DFT results

Task: estimate the GAM result for rhombohedral Hg4PbSe2Te3 [R3m, rhombohedral] (remark: without LO-TO splitting).
Answer: highest-frequency Γ mode without LO–TO splitting 130 cm-1